Q: What does r2SCAN give for Ba2 La2 Mg1 O12 Ti3 (space group R-3, rhombohedral)?
A: The mass per unit volume is 6.08 g/cm^3, the energy relative to the most stable decomposition products is 8 meV atom⁻¹ and the cohesive energy (E_coh) is 6.56 eV atom⁻¹.

Q: What does r2SCAN give for ordered Cu3Ta0.5Nb0.5Te4 (space group F-43m, cubic)?
A: The mass per unit volume is 6.57 g/cm^3, the energy relative to the most stable decomposition products is 0 meV atom⁻¹ and the cohesive energy (E_coh) is 3.84 eV atom⁻¹.

Q: What does r2SCAN give for Li3Y2AlN4 (space group P-3m1)?
A: The mass per unit volume is 4.14 g/cm^3, the energy relative to the most stable decomposition products is 100 meV atom⁻¹ and the cohesive energy (E_coh) is 4.85 eV atom⁻¹.

Task: estimate the r²SCAN+rVV10 result for As1 Ho3 S1 Se1 (space group P3m1, trigonal).
Answer: mass per unit volume 8.44 g/cm^3, energy relative to the most stable decomposition products 16 meV atom⁻¹ and electronic density of states at the Fermi level N(E_F) 0.31 per eV per atom